DFT results

Formula	Space group	Method	Remark	Result
MgHg₄Se₂Te₃	I4̄m2	DFT-HSE06	doubtful: the gap is so narrow that the bands may be inverted	direction-averaged hole mass mh (harmonic mean) 0.065 m_e
TiRuAl2	F-43m	DFT-PBEsol	-	direction-averaged hole mass mh (harmonic mean) 0.611 m_e; G_VRH 55.19 GPa; Young's modulus (Voigt–Reuss–Hill average) 149.6 GPa; elastic stiffness c11 192.9 GPa; elastic stiffness c12 161.8 GPa
SrCa2In2As4	C2/m	DFT-PBEsol	doubtful: the gap is so narrow that the bands may be inverted	direction-averaged hole mass mh (harmonic mean) 0.205 m_e
Sn3AsO4F3	R3	vdW-DF2	-	direction-averaged hole mass mh (harmonic mean) 2.392 m_e
FrCsAgInCl₆	F4̄3m	WC	doubtful	direction-averaged hole mass mh (harmonic mean) 0.663 m_e
K₄Ca₂Cd₂Bi₃Sb	Fmm2	DFT-r2SCAN	doubtful	direction-averaged hole mass mh (harmonic mean) 0.261 m_e
La₄Se₃SCl₄	Pm	HISS+SOC	-	direction-averaged hole mass mh (harmonic mean) 0.678 m_e; mixing energy relative to LaSeCl and LaSCl in the Pnma structure 3.608 meV atom⁻¹
KLi2VSe4	I-42m	DFT-r2SCAN	-	direction-averaged hole mass mh (harmonic mean) 0.948 m_e; maximum zone-centre vibrational frequency of the computational cell 369.8 1/cm